Simulation summary

According to r2SCAN+rVV10, the reaction O-AlEt2* + H2O2 → O-AlEt(OOH)* + C2H6 (co-reactant's ligand exchange; following O-H* + AlEt3 → O-AlEt2* + C2H6; the grafted Al is bonded to one O and one OH of the surface) on α-cristobalite SiO2(101) with a single-silanol density of 4.9 nm⁻² (1.63 nm² cell) (remark: this method missed its lab check on barriers) has a transition-state energy above the adsorbed reactants of 0.67 eV, a ΔE‡ relative to separated reactants of -0.27 eV and a reverse barrier height measured from the adsorbed product state of 1.12 eV.